Computed values

RPBE ΔSCF on r²SCAN+rVV10 geometries run on bare Pnma-NiSi(010) (shortest cell edge along b), surface Ni atom (bonded to 4 Si, and to Cl of the adsorbate; 0.2 Å above the adsorbate-free surface's top heavy atom) beside reacted SiMeCl3 (split into CH3Cl2Si (on Ni and Si) and Cl (on Si)), adsorption density 0.89 nm⁻² (remark: its lab check passed, but had no case like this; the thin slab distorts; the surface is metastable, as it has a lower form; other products may be lower) finished: ΔEB(Ni 2p3/2) relative to the substrate line = -0.87 eV
a collision-limit estimate on CCSD(T)//PBE0-D3(BJ) run on gas-phase reaction Hf(NHMe)4 → Hf(NHMe)3 + NHMe (remark: not checked against measurements) finished: upper bound on log10(k∞/s⁻¹) at 200 °C = -26.1, upper bound on log10(k∞/s⁻¹) at 300 °C = -18.3, upper bound on log10(k∞/s⁻¹) at 400 °C = -12.7
HISS run on quartz (silica) (space group P3221, #154), interstitial Ir atom (Ir_i), N↑ − N↓ equivalent to 0 μB at q = -1 and 1 μB at q = -2, higher-lying local minimum at q = -2 (remark: from an extrapolated curve; such values missed their lab check) finished: relaxation energy in charge state -2, from the equilibrium geometry of charge state -1 = 3.01 eV
LAK run on orthorhombic Ga2NiY (space group Cmcm, #63), r2SCAN-optimized geometry with lattice parameters a < c < b finished: ballistic conductance per unit area across the (111) plane = 0.485 ×10¹⁵ S/m²
ωB97M-V//ωB97X-D3(BJ) run on the gas-phase dissociation CoOCl⁺ → CoCl⁺ + O (remark: not checked against measurements; unsure, as CCSD(T) disagrees; the double hybrid and the other functionals disagree; a ground state's spin is unsure) finished: energy of dissociation at 0 K = 1.45 eV
RPBE//rev-vdW-DF2 run on O adatom on Rh(111) precovered with 9.9 CO per nm², cell cross-section 1.01 nm^2 (remark: the same calculation in rev-vdW-DF2 missed its lab check on clean surfaces) finished: formation energy w.r.t. H2O(g) + H2(g) = 1.30 eV, ΔΔE_ads vs. clean surface (positive = weaker binding) = 0.69 eV
r²SCAN + spin-orbit coupling + Boltzmann transport with a constant mean free path run on tetragonal CuZrSiP (space group P4/nmm, #129), after r2SCAN structural relaxation (remark: the same calculation in r2SCAN missed its lab check; a component's sign depends on the scattering that is assumed; so anisotropic that a polycrystal's value can lie far from the mean) finished: ordinary low-field Hall coefficient RH for B ∥ a at 295 K (negative for electrons) = -12.2 ×10⁻¹⁰ m³/C, normal Hall coefficient at 295 K in a weak magnetic field parallel to c (negative for n-type conduction) = -0.780 ×10⁻¹⁰ m³/C, low-field ordinary Hall constant at 295 K, averaged over field directions (positive if hole-like) = -8.38 ×10⁻¹⁰ m³/C
r²SCAN+rVV10//rev-vdW-DF2 run on reaction Co(acac)* → Co(CH3C(O)CHC(CH2)O)* + H* on Si-terminated CoSi2(111), acac: acetylacetonate (remark: this method puts whole depositions too far uphill) finished: ΔE_rxn (species adsorbed separately) = -0.54 eV
r²SCAN-D4//ωB97X-D3(BJ) run on gaseous RuBr⁻, quintet, anion of: ruthenium monobromide (remark: the triplet is spin-contaminated, so the true gap may differ much) finished: ΔE_elec(triplet − quintet) = 0.39 eV
ωB97M-V//r²SCAN+rVV10 run on InMe3 adsorbed on β-Si3N4(0001) with 6.0 NH2 and 6.0 NH per nm², molecular adsorbate, areal density 0.67 nm⁻² (remark: not checked against measurements) finished: adsorption energy E_ads (negative = exothermic) = -1.08 eV
r2SCAN run on substitutional nitrogen impurity (N_O) in amorphous In2O3, replacing O that was bonded to In at 2.06, 2.13, 2.21 and 2.44 Å, Fermi energy at the conduction band edge, with respect to ½N2 and ½O2 (remark: a learned potential made the glass; not checked against measurements, and a related check on crystals missed; a single hole may be bound too weakly; one site in one model) finished: formation energy in charge state 0 = 4.84 eV
B2GP-PLYP-D3(BJ)//ωB97X-D3(BJ) run on bond scission in a free InCl(NH2) molecule to form InCl and NH2 (remark: not checked against measurements) finished: 0 K bond dissociation energy = 0.85 eV
RPBE//rev-vdW-DF2 run on SiHOH on W(110) (remark: the same calculation in rev-vdW-DF2 missed its lab check) finished: E_f [H2O(g)/SiH4(g)/H2(g) reference] = -2.22 eV
r2SCAN run on strontium- and germanium-codoped wurtzite AlN, with 12.5% and 12.5% of cation sites occupied, respectively, zero external stress, random alloy modelled by one Al36Sr6Ge6N48 SQS (remark: the same calculation in r2SCAN+rVV10 missed its lab check) finished: ε∞ perpendicular to c = 4.73, ε∞ parallel to c = 4.81
PW6B95-D3(BJ)//ωB97X-D3(BJ) run on the gas-phase reaction Si(CH3)3(NHSi(CH3)3) + SiH(OSiH3)3 → SiH(CH3)3 + Si(CH3)3(NHSi(OSiH3)3), second reactant: a molecular model of a hydride; surface modeled: silica (remark: not checked against measurements) finished: ΔrH(298 K) = -22.3 kJ/mol
ωB97X-D3(BJ) run on gaseous Si(OMe)3(OiPr)⁺, doublet, cation of: isopropoxytrimethoxysilane finished: minimum center–ligand bond length r(Si–O) = 1.593 angstrom, maximum centre-to-ligand Si–O distance = 1.764 angstrom, smallest O–Si–O bond angle = 100 deg, widest angle at silicon between two Si–O bonds = 118 deg
HSE06 + transition-state theory with r²SCAN prefactors run on V_O in a-In-Ga-Zn-O (In:Ga:Zn = 3:1:2), structure 7, 168 atoms per cell (remark: a learned potential made the glass; not checked against measurements) finished: Ea of defect diffusion in charge state +2, 100–400 °C = 1.64 eV, log10 of the pre-exponential factor of the diffusion coefficient in cm²/s, q = +2, from 100 to 400 °C = -1.4
RPBE-D3//r²SCAN+rVV10 run on ZnEt2 adsorbed on fluorinated monoclinic ZrO2(-111), with 18.0 F per nm², molecular adsorbate, areal density 0.75 nm⁻² (remark: not checked against measurements; the surface is metastable, as it has a lower form; a bond of the surface opens) finished: adsorption energy E_ads (negative = exothermic) = -0.52 eV
harmonic transition-state theory on RPBE//rev-vdW-DF2 run on the reaction H2O2* → 2 OH* on Cu(111) finished: log10(kf/s⁻¹) at 200 °C = 10.6, log10(kf/s⁻¹) at 300 °C = 10.9, log10(kf/s⁻¹) at 400 °C = 11.2, log10 kb (s⁻¹ per site, unit coverages) at 300 °C = -11.2, log10 of the reactive sticking coefficient at 300 °C = -5.0
r²SCAN + T-matrix and Boltzmann transport run on gallium phosphide, interstitial Si atom (Si_i), +2 charge state, 1 × 10²⁰ defects per cm³, excluding phonon scattering by free carriers (remark: this method missed its lab check on dopants that give free carriers; the defect's scattering is probably a little low) finished: mean phonon-defect scattering rate at 0.5 THz (force-constant perturbation only) = 0.0029 ns⁻¹, mean phonon-defect scattering rate at 1 THz (force-constant perturbation only) = 0.051 ns⁻¹, mean phonon-defect scattering rate at 1.5 THz (force-constant perturbation only) = 0.44 ns⁻¹, mean phonon-defect scattering rate at 2 THz (force-constant perturbation only) = 3.6 ns⁻¹, mean phonon-defect scattering rate at 3 THz (force-constant perturbation only) = 71 ns⁻¹
LAK + Boltzmann transport with a constant mean free path run on hexagonal SnCaLi (space group P-6m2, #187), after r2SCAN structural relaxation (remark: the same calculation in r2SCAN missed its lab check) finished: apparent charge-carrier density from the modulus of the mean Hall constant at 295 K = 0.417 ×10²² cm⁻³, Hall mobility per nanometre of carrier mean free path (T = 295 K) = 4.30 cm²/(V s)
PBEsol run on Zr-alloyed CaTiO3 perovskite with 5 Zr on the Ti sublattice per 8 formula units, one SQS supercell relaxed to zero stress, P1 symmetry (remark: not checked against measurements) finished: ω_min of the optical phonons at Γ (40-atom cell, nonanalytic term excluded) = 73 cm-1, highest Γ-point optical phonon frequency (40-atom cell, without LO-TO splitting) = 777 cm-1
r²SCAN on rescaled PBEsol geometries run on cubic cobalt aluminide (space group Pm-3m, #221), free-standing 0.4 nm thick (110) film, 2 ML thick (remark: this method missed its lab check on elements' work functions) finished: WF = 4.55 eV
r2SCAN run on sapphire (alumina), complex formed by substitutional Mg on the Al site and substitutional C on the O site (Mg_Al–C_O), charge state +1, C1 symmetry finished: average distance between the defect C atom and 2 neighboring O atoms = 1.571 angstrom, minimum Mg-O bond distance at the defect site = 1.873 angstrom, net spin magnetic moment = 0 μ_B